{"formula": "a Si dangling bond (backed by two N and one O) near the interface of Si2N2O on Si(001)", "case": "3.5 Å into the amorphous Si2N2O from interface 1, total charge 0, reaction: Si• + HF → Si-F + H", "xc": "RPBE + transition-state theory with a kT/h prefactor", "remark": "one path at one site in one model; the released atom ends up bonded, not free; an end point may not be fully relaxed; not checked against measurements", "log10 of the zero-point-corrected forward rate per second (at 125 °C)": 3.9, "log10 of the zero-point-corrected forward rate per second (at 400 °C)": 7.8, "log10 of the zero-point-corrected reverse rate per second (at 125 °C)": -4.8, "log10 of the zero-point-corrected reverse rate per second (at 400 °C)": 2.6}
{"formula": "Si(110)/SiO₂ interface", "case": "Si dangling bond (backed by three Si, a centre of the Pb family) near the interface, 0.9 Å into the Si from interface 1, total charge 0, reaction: Si• + H2O → Si-OH + H", "xc": "r2SCAN+rVV10 + transition-state theory with a kT/h prefactor", "remark": "one path at one site in one model; the bonds that change differ from those named; the released atom ends up bonded, not free; not checked against measurements", "log10 of the zero-point-corrected reverse rate per second (at 125 °C)": 2.1, "log10 of the zero-point-corrected reverse rate per second (at 400 °C)": 6.8}
{"formula": "amorphous In-Ga-Zn oxide (In:Ga:Zn = 5:1:6)", "case": "O atom (bonded to 2 In, 1 Ga and 1 Zn at 1.87 to 2.26 Å), defect-free, quenched sample 2", "xc": "r2SCAN with semicore states", "remark": "such values missed their lab check; a learned potential made the glass", "quadrupole coupling C_Q of ¹⁷O [MHz]": -2.09}
{"formula": "S on Zr's site in free-standing monolayer 1T-ZrS2", "xc": "HSE06", "remark": "the carrier is lower when delocalised; one charge is never the lowest in HSE06 (negative U); an unsure charge correction; such values missed their lab check", "transition level above valence band (+2/+1) [eV]": 0.79, "transition level below conduction band (+2/+1) [eV]": 1.27, "transition level relative to the vacuum level (+2/+1) [eV]": -6.32}
{"formula": "amorphous SiO2 with 4.1 OH per nm²", "case": "full inhibitor layer of trichloro(propyl)silane (bound by Si(nPr)Cl3 + H* → SiC3H7Cl2* + HCl), 1.45 nm² cell, 2.8 molecules per nm²", "xc": "optB88-vdW//r2SCAN+rVV10", "remark": "r2SCAN+rVV10 missed its lab check on layers' densities and losses; one patch of a glass that a learned potential made; the slab has a lower form; this layer may not form", "mean reaction energy per molecule [eV]": -0.67, "reaction energy of putting back the most weakly held molecule [eV]": -0.61}
{"formula": "T-phase (P42/nmc) ZrO₂ (112) film with 8 layers of metal ions and vacuum on both sides", "case": "indexed on a 3.6 × 3.6 × 5.2 Å cell, at -1.5% biaxial strain, bare", "xc": "r2SCAN+rVV10", "remark": "not checked against measurements", "surface energy (mean of both faces, relative to the equally strained crystal) [J/m²]": 1.90, "energy relative to the bulk monoclinic (P21/c) phase without strain [meV per cation]": 608.1, "energy of the equally strained crystal that it was cut from relative to the bulk monoclinic (P21/c) phase without strain [meV per cation]": 76.4, "magnitude of the difference between its faces' vacuum levels [eV]": 0.00}
{"formula": "(100) 180° DW in the tetragonal phase of PbTiO₃", "xc": "r2SCAN", "remark": "not checked against measurements", "wall energy [mJ/m²]": 309, "barrier for the whole wall to move one step [mJ/m²]": 444.1, "change in polarization across the wall [μC/cm²]": 233.1}
{"formula": "Si-I", "case": "interstitial iron atom adjacent to a substitutional zinc dopant, charge 0, spin 2, about Cs symmetry, nucleus: Zn with 4 Si at 2.29 to 2.48 Å and 1 Fe at 2.41 Å, part of the defect, 2.41 Å from the atom with the most spin", "xc": "r2SCAN on HSE06 geometries", "quadrupole coupling eQVzz/h of ⁶⁷Zn [MHz]": -31.9, "net spin on the atom (in its Voronoi cell) [electrons]": 0.101}